Calculated properties

- BaBi (space group No. 12): GGA-PBEsol density of states within about 0.2 eV of the Fermi level 0.343 states/eV per atom, mean Fermi velocity 3.322 10⁵ m/s, shear modulus (Hill average) 12.80 GPa, Young's modulus (Hill average) 33.36 GPa, Poisson's ratio (Hill average) 0.303, longitudinal speed of sound in a polycrystal 2.520 km/s
- LaAg$_3$Ga (space group No. 107): GGA-PBEsol density of states within about 0.2 eV of the Fermi level 0.655 states/eV per atom, shear modulus (Hill average) 14.25 GPa, Young's modulus (Hill average) 40.40 GPa, elastic constant C11 82.65 GPa, elastic constant C12 75.80 GPa, elastic constant C13 82.57 GPa